Computed values

WTa2 [P-3m1] by LDA → computed band gap 0.00 eV